Computed values

rev-vdW-DF2 predicts that the Ni(CO)4 adsorbate on the NiAl(110) slab with mixed Al–Ni termination and a pre-existing adlayer of 2.1 C2H5 units per nm² (supercell area of 0.94 nm²) (remark: an adsorbed state may be short-lived) has a shortest bond from adsorbate Ni to surface Ni of 2.53 Å, a shortest adsorbate-to-substrate Ni–Al bond distance of 2.71 Å, a shortest adsorbate-to-substrate C–Ni bond distance of 1.80 Å, a d_max(Ni-C) within the adsorbate of 2.12 Å and a d_max(C-O) within the adsorbate of 1.18 Å.
r²SCAN gives an O atom (bonded to 1 Ga and 2 Zn; 2.70 Å from the defect) at an O vacancy (charge 0; the missing O was bonded to 1 Ga and 2 Zn; nearest metals Ga at 1.4 Å, Zn at 1.6 Å, Zn at 2.2 Å, Ga at 3.1 Å and Ga at 3.5 Å) in amorphous GaZnO_x (Ga/Zn = 1/1) (remark: not checked against measurements; a learned potential made the glass; with the core hole its sign may differ) a ΔE_B(O 1s, initial state) with respect to the pristine-film O average of 0.23 eV and an O 1s binding energy shift in the initial-state approximation, relative to the same atom without the defect of 0.30 eV.
r²SCAN+rVV10 predicts that a free-standing (101) film of 6 cation layers cut from tetragonal (P42/nmc) HfO2 (indexed on a 3.6 × 3.6 × 5.2 Å cell, bare, doped with 1 Ca for Hf and 1 O vacancy per 45 Å² cell, dopants in the outermost cation layer) (remark: this method missed its lab check; includes the doped film's leaving its phase; the doped film is only metastable with the dopants in the middle) has a segregation energy from the film's middle (negative if favorable) of -2.436 eV per Ca.
PBEsol (partly with r²SCAN force constants) + T-matrix and Boltzmann transport gives Ti on Sn's site in rutile SnO2 (P42/mnm) (neutral, 1e20 defects/cm³) (remark: the same calculation in r2SCAN missed its lab check) a κ_L (⊥ c, 300 K) of 30.0 W/m-K and a phonon thermal conductivity parallel to the c-axis at T = 300 K of 43.3 W/m-K.
HSE06 on r²SCAN geometries gives a Zn atom (bonded to 4 O; 2.58 Å from the defect) at interstitial H (charge +1; as a hydroxyl; nearest metals Ga at 2.5 Å, Zn at 2.5 Å, Zn at 2.6 Å, Zn at 2.7 Å and In at 2.8 Å) in amorphous In-Ga-Zn oxide (In:Ga:Zn = 1:1:4) (remark: such values missed their lab check; a learned potential made the glass) a zinc-67 quadrupolar coupling C_Q of -24.7 MHz.
PBEsol on r²SCAN geometries predicts that vacancy-assisted lithium migration in TaC (tantalum carbide) (#225) (on the Ta sublattice, in a pair with one Ta vacancy) (remark: the same calculation in r2SCAN missed its lab check; the lowest pair isn't fully relaxed; may not be converged with the cell's size) has an activation energy of diffusion at a fixed vacancy concentration of 5.10 eV.
GGA-PBEsol gives hydrogen in an interstitial position (H_i) in cuprite Cu2O (at the lowest point of the migration energy curve) (remark: not checked against measurements) a trace of the relaxation volume tensor for q = +1, E_F at the VBM of 0.8 Å³ and a relaxation volume for q = +1, E_F at the CBM of 3.8 Å³.
DD-RSH-CAM gives boron at the oxygen position (B_O) in MgAl2O4 spinel (#227) a 0–0 transition energy for hole capture starting from charge state +2 of 5.38 eV, a reorganization energy for hole capture by the q = +2 defect of 1.74 eV, a mean phonon energy ħω for hole capture at q = +2 of 93 meV, a Huang–Rhys factor (lower bound) for hole capture in the +2 charge state of 18.6, a classical hole capture barrier (q = +2) of 1.90 eV and a PL band maximum ħω_max for radiative capture of a VBM hole in charge state +2 of 3.64 eV.
PBEsol at r²SCAN's lattice predicts that the sulfur–boron complex (S_O–B_Si) in alpha-quartz SiO2 (#154) (charge state +2, C1 symmetry) has an average distance between the defect B atom and 2 neighboring O atoms of 1.337 Å.
r²SCAN+rVV10 gives the etch step (*Ge)(*GeH)2GeH + HCl(g) → (*Ge)(*GeH)2GeCl + H2(g) (HCl replacing H) on Ge(110) surface with each topmost Ge atom bonded to one H atom (cell area 1.36 nm²) (remark: its k-points omit Γ, so the gap may be too wide) a vacuum-aligned lowest unoccupied level of the product slab, free of gaseous products of -3.07 eV.
r²SCAN on HSE06 geometries predicts that gold at a substitutional site (Au_Si) in c-Si (charge 0, spin 1/2, about C1 symmetry, nucleus: Si with 3 Si at 2.33 to 2.38 Å and 1 Au at 2.44 Å, 3.97 Å from the atom with the most spin) (remark: not the lowest state that a search found; the ground state is unsure) has a spin-up minus spin-down electron count in the atom's Voronoi cell of 0.165 electrons.
rev-vdW-DF2 predicts that substitutional I on the Se site in freestanding 2H-MoSe2 monolayer (remark: such values missed their lab check) has a (0/+) level relative to the valence band maximum of 0.94 eV, a (0/+) level's depth below the conduction band minimum of 0.55 eV, a vacuum-referenced (+1/0) charge transition level of -4.59 eV, a (-/0) level relative to the valence band maximum of 1.66 eV, a (-/0) level's depth below the conduction band minimum of -0.17 eV and a vacuum-referenced (0/-1) charge transition level of -3.87 eV.